Computed values

- hafnon (HfSiO<sub>4</sub>), Ni substitutional on Hf, charge 0, spin 1, about C1 symmetry, nucleus: Ni with 6 O at 2.02 to 2.21 Å, part of the defect and with the most spin: r2SCAN on HSE06 geometries (remark: transition-metal guests' couplings missed their lab check; much of the isotropic part may be the PAW potential's error; the orbital term is left out, and may be large) isotropic component of the nickel-61 hyperfine tensor 64.4 MHz